Simulation summary

Q: What does harmonic transition-state theory on optB88-vdW//rev-vdW-DF2 give for Al(CH3)2Cl* + RhF6* → Al(CH3)2ClF* + RhF5* on RhAl(110) (Al/Rh termination) (remark: the same calculation in rev-vdW-DF2 missed its lab check on barriers; no saddle, as the path falls straight to the products; further bonds break past the saddle)?
A: The log10 of the backward rate constant in s⁻¹ (300 °C, per site at unit coverages) is -23.4.

Task: estimate the harmonic transition-state theory on rev-vdW-DF2 result for the decomposition of the SiBr adsorbate to Br and Si adatoms on silicon-terminated tetragonal MoSi2(112) (remark: this method missed its lab check on barriers).
Answer: log10 of the backward rate constant in s⁻¹ (300 °C, per site at unit coverages) 5.0

Q: What does harmonic transition-state theory on RPBE//rev-vdW-DF2 give for loss of one H atom from adsorbed CH3C(C)CH2 to the surface, forming CH3C(C)CH* and H*, on Si-terminated TaSi2(10-12)?
A: The log10 of the backward rate constant in s⁻¹ (300 °C, per site at unit coverages) is 3.5.

Q: What does harmonic transition-state theory on r2SCAN+rVV10//rev-vdW-DF2 give for the decomposition of adsorbed RhF to Rh and F adatoms on Rh(111) precovered with 23.8 × 10¹⁴ B atoms/cm² (1.01 nm² cell) (remark: the same calculation in rev-vdW-DF2 missed its lab check on clean surfaces' barriers; the surface itself rearranges; the layer rearranges into a lower form than its reference; an adsorbed state may be short-lived; the layer has a lower arrangement that the search missed; the saddle has no imaginary mode on a rigid slab; counts from the reactant's rearranged layer; the slab's lower magnetic state isn't used)?
A: The log10 of the backward rate constant in s⁻¹ (300 °C, per site at unit coverages) is -3.1.